Computed values

Within PBEsol on HSE06 geometries, an Y–vacancy defect pair (Y_Zr–v_O) in ordered Hf₀.₅Zr₀.₅O₂ in Pc (polar orthorhombic phase, Hf and Zr in alternate (001) planes, charge 0, spin 1/2, on the O site with 1 Hf and 2 Zr at a mean 2.11 Å, about C1 symmetry, nucleus: O with 2 Zr at 2.06 to 2.28 Å and 2 Hf at 2.13 to 2.25 Å, 5.48 Å from the atom with the most spin) is found to have a ¹⁷O A_iso of -9.61 MHz, an A_dip(¹⁷O) (A∥ = A_iso + 2A_dip) of -1.71 MHz, an electric quadrupole interaction constant eQV_zz/h of O-17 of -1.06 MHz and a local spin population from Voronoi analysis of 0.011 electrons.

La on Hf's site next to Ta on Hf's site in HfO2 in Pca21 (charge +1, spin 1/2, about C1 symmetry, nucleus: O with 3 Hf at 2.03 to 2.15 Å, 4.54 Å from the atom with the most spin) was studied in DD-PBE0 on HSE06 geometries (remark: a lower, rearranged state exists; the electron may be partly the host's own), where its ¹⁷O A_iso equals -2.90 MHz, its A_dip(¹⁷O) (A∥ = A_iso + 2A_dip) equals -3.82 MHz, its electric quadrupole interaction constant eQV_zz/h of O-17 equals 1.49 MHz and its local spin population from Voronoi analysis equals 0.021 electrons.

Within r²SCAN on HSE06 geometries, a Ga–N defect pair (Ga_Al–N_O) in theta-Al₂O₃ (charge 0, spin 1/2, on the Al site with 4 O at a mean 1.77 Å and the O site with 3 Al at a mean 1.79 Å, about C1 symmetry, nucleus: O with 3 Al at 1.76 to 1.88 Å, 2.9 Å from the atom with the most spin) (remark: in a test radical the isotropic part was over 25% off the all-electron value) is found to have a ¹⁷O A_iso of -4.99 MHz and an A_dip(¹⁷O) (A∥ = A_iso + 2A_dip) of -4.35 MHz.

A Rh-for-Mg substitution (Rh_Mg) in MgO (charge +2, spin 1/2, about D4h symmetry, nucleus: O with 1 Rh at 2.04 Å and 5 Mg at 2.13 to 2.22 Å, 2.04 Å from the atom with the most spin, mean of 2 alike) was studied in r²SCAN on HSE06 geometries (remark: in a test radical the isotropic part was over 25% off the all-electron value), where its ¹⁷O A_iso equals -0.15 MHz and its A_dip(¹⁷O) (A∥ = A_iso + 2A_dip) equals 1.07 MHz.

Within r²SCAN on HSE06 geometries, Se on O's site in monoclinic ZrO2 in P21/c (charge +1, spin 1/2, on the O site with 3 Zr at a mean 2.09 Å, about C1 symmetry, nucleus: O with 3 Zr at 2.09 to 2.20 Å, 2.58 Å from the atom with the most spin) (remark: this charge is never the stable one; in a test radical the isotropic part was over 25% off the all-electron value) is found to have a ¹⁷O A_iso of -14.1 MHz and an A_dip(¹⁷O) (A∥ = A_iso + 2A_dip) of -8.05 MHz.

Within r²SCAN on HSE06 geometries, a Sr-for-Ga substitution (Sr_Ga) in β-Ga₂O₃ (charge 0, spin 1/2, on the Ga site with 6 O at a mean 2.00 Å, about C1 symmetry, nucleus: O with 2 Ga at 1.90 to 2.09 Å and 1 Sr at 2.39 Å, with the most spin) (remark: a lower, rearranged state exists; in a test radical the isotropic part was over 25% off the all-electron value) is found to have a ¹⁷O A_iso of -108 MHz and an A_dip(¹⁷O) (A∥ = A_iso + 2A_dip) of -90.2 MHz.

Within PBEsol on HSE06 geometries, a P–Ti defect pair (P_Si–Ti_Hf) in zircon-type HfSiO₄ (charge -1, spin 1, about Cs symmetry, nucleus: O with 1 Si at 1.60 Å, 1 Hf at 2.12 Å and 1 Ti at 2.13 Å, 2.13 Å from the atom with the most spin) is found to have a ¹⁷O A_iso of 6.44 MHz, an A_dip(¹⁷O) (A∥ = A_iso + 2A_dip) of -0.10 MHz, an electric quadrupole interaction constant eQV_zz/h of O-17 of -2.57 MHz and a local spin population from Voronoi analysis of 0.045 electrons.

Within HSE06, a S–vacancy defect pair (S_O–v_O) in α-quartz SiO₂ (charge -1, spin 1/2, about C1 symmetry, nucleus: O with 2 Si at 1.58 to 1.68 Å, 3.8 Å from the atom with the most spin) (remark: a lower, rearranged state exists) is found to have a ¹⁷O A_iso of -100 MHz, an A_dip(¹⁷O) (A∥ = A_iso + 2A_dip) of -7.54 MHz, an electric quadrupole interaction constant eQV_zz/h of O-17 of -5.21 MHz, an asymmetry parameter η of 0.26, a local spin population from Voronoi analysis of 0.067 electrons and a s-orbital spin population in the atom's PAW sphere of 0.011 electrons.